{"formula": "In3 N8 Sc5", "sg": "Pmmm", "case": "neutral In vacancy defect (VIn) (site 3 of 3), 32-atom cell, from the pure elements", "xc": "DFT (r2SCAN)", "formation energy [eV]": 4.95}